First-principles data

When an isolated sheet of NbWS₄ is calculated with DFT (LDA), the formation energy is -1.07 eV/atom.